{"compound": "N (CN = 3) next to Nb in HfO2 (t = 2 nm) on a SiO2 IL (t_IL = 1.17 nm, dipole = +0.2 V)", "method": "HSE06 trap levels in a multiphonon trap-assisted tunnelling and Tsu-Esaki device model", "decimal logarithm of the gate current per unit area in amperes per square centimetre": -2.72}